Calculated properties

LuYSi2O7 (#5), +2% uniaxial strain along [001] by LAK → calculated band gap Eg 5.5 eV
InAlHgTe2Se2 (#5) by DFT (PBE) → density ρ 5.599 g/cm³, average nearest-neighbor distance 2.580 angstrom, length of lattice vector a 8.522 angstrom, b-axis lattice constant 11.95 angstrom, c 6.083 angstrom, conventional unit cell angle β 133.7 deg
Cu12Sn2SiGe (Fmm2) by DFT (PBE) → atomic volume 14 A^3/atom
WMo (P21/m) by PET-OMat-S (machine-learned potential) → ΔEf 0.0 eV per atom
ReMoS4 (#187) by DFT (PBE) → average DOS within approximately ±0.2 eV of the Fermi level 0.545 states/eV per atom, spin polarization near the Fermi level 15.28 %, maximum site-projected spin moment 0.347 μ_B
YLa (#166) by PET-OMat-S (machine-learned potential) → frequency of the lowest Γ-point optical mode (negative values denote imaginary frequencies) 60.33 cm^-1
As2Se3, sheet, +1.6% uniaxial strain along a shortest lattice vector, other dimensions held by DFT (PBE) → EA 3.3 eV
SnV4Ge5 (I-4) by PET-OMAD-S (machine-learned potential) → ΔEf 0.1 eV per atom
Li2I3 (#167) by r2SCAN meta-GGA (remark: doubtful: it includes the strain energy of another functional's geometry) → ΔEf -1.1 eV per atom
Al2GaInP4 (#6) by DFT (PBEsol) → average electron effective mass 0.26 m₀
double perovskite WFeBa2O6 (#225), +2% biaxial strain in the (001) plane by DFT (PBE) → magnetic moment 0.4 μ_B/atom
CoFe3 (#166), -0.5% uniaxial strain along [11-20] by DFT (PBE) (remark: doubtful) → average DOS within approximately ±0.2 eV of the Fermi level 1.538 states/eV per atom, spin polarization near the Fermi level 13.94 %, energy relative to the unstrained structure 0.267 meV atom⁻¹
Ni4Ca3Ge4 (#217) by DFT (PBE) → atomic volume 18 A^3/atom
AlBNAs (R3m) by PET-OMat-S (machine-learned potential) → elastic modulus C44 67.55 GPa
HfZr2CN2 (#156) by PET-OMAD-S (machine-learned potential) → K0 233 GPa
GeSe, ultrathin sheet, +1.5% uniaxial strain along a shortest lattice vector by revTPSS → hole effective mass mh* harmonically averaged over directions 0.117 m₀